{"formula": "double perovskite Ba2ScSbO6", "xc": "DFT-HSE06", "formation energy [eV per atom]": -2.77}
{"formula": "TaIrSi2", "sg": "Pmc21", "xc": "PET-OMat-S (machine-learned potential)", "lowest optical-branch frequency at the BZ center (negative for an imaginary mode) [cm^-1]": 64.12}